Computed values

Task: estimate the PBE result for orthorhombic ScPb₂TaO₆ in Amm2 (remark: doubtful: it includes the strain energy of another functional's geometry).
Answer: heat of formation -2.4 eV per atom